Simulation summary

| Formula | Symmetry | Case | Method | Mean outward displacement of first-shell atoms from the defect site [angstrom] | Maximum change in position of a host atom [angstrom] |
|---|---|---|---|---|---|
| F9Lu2Y | No. 164 | neutral F-site vacancy (site 1 of 5), cell size N_atoms = 36 | DFT (PBEsol) | -0.057 | 0.099 |
| ordered WS1.25Se0.75 | No. 156 | neutral Se-site vacancy (site 2 of 3), cell size N_atoms = 36 | PBE+D3(BJ) | -0.058 | 0.067 |
| ordered In0.25Al0.75N | No. 156 | neutral N-site vacancy (site 3 of 4), cell size N_atoms = 32 | DFT (PBEsol) | 0.000 | 0.070 |
| O3SnZn | No. 155 | neutral Sn-site vacancy, cell size N_atoms = 40 | DFT (PBEsol) | 0.163 | 0.319 |
| Si4TaW | No. 12 | neutral antisite Si on the W sublattice, cell size N_atoms = 36 | DFT (r2SCAN) | 0.066 | 0.085 |
| ordered Sc0.75In0.25N | No. 139 | neutral Sc-site vacancy (site 1 of 2), cell size N_atoms = 32 | DFT (PBEsol) | 0.136 | 0.171 |
| InN4ScY2 | No. 160 | neutral antisite In on the Y sublattice (site 1 of 2), cell size N_atoms = 32 | DFT (PBEsol) | 0.020 | 0.030 |
| ordered GaSe0.5S0.5 | No. 156 | neutral Se-site vacancy (site 1 of 2), cell size N_atoms = 32 | PBE+D3(BJ) | -0.234 | 0.243 |